## Al [Fm-3m], (001) surface, 6.0 Å film
LDA results
density of states within about 0.2 eV of the Fermi energy: 0.442 states/eV per atom

## Sc3HfCu2 [P4/mmm], (110) surface, 4.5 Å film
r²SCAN results
density of states within about 0.2 eV of the Fermi energy: 1.100 states/eV per atom

## NbW3 [Fm-3m], (110) surface, 4.5 Å film
MS-PBEl results
density of states within about 0.2 eV of the Fermi energy: 1.006 states/eV per atom

## BaAu₂GaAl [I4̄m2], (100) facet, film thickness 4.5 Å
r2SCAN+D3(BJ)-ATM+SOC results
density of states within about 0.2 eV of the Fermi energy: 0.824 states/eV per atom